## FeCl(CO)4⁻(g) → Fe(CO)4⁻(g) + Cl(g)
ωB97M-V//ωB97X-D3(BJ) results
remark: not checked against measurements; the double hybrid and the other functionals disagree
ΔE of dissociation at 0 K: 3.59 eV

## WF2Cl⁻(g) → WFCl⁻(g) + F(g)
ωB97M-V//ωB97X-D3(BJ) results
remark: not checked against measurements; a ground state's spin is unsure
ΔE of dissociation at 0 K: 5.17 eV